Computed values

Q: What does DFT-r2SCAN give for SrCu2GaSi in Imm2, no. 44?
A: The interband ε2 at 3 eV is 11 and the interband ε2 at 5 eV is 6.6.